Simulation summary

crystal & space group & method & result \\
\hline
CuCo4AlSe8 & F-43m & r2SCAN meta-GGA & electron density of states mass 3.7 m_e; effective density of conduction states at 300 K 1.8e+20 per cm³; distance to the next conduction band 0.01 eV; hole mass 3.0 m_e; hole density of states mass 6.8 m_e; effective density of valence states at 300 K 4.4e+20 per cm³ \\
AuVTe4 & C2/m & r²SCAN+rVV10 & nearest neighbours (Au–Te) 2.66 Å; nearest neighbours (V–Te) 2.75 Å \\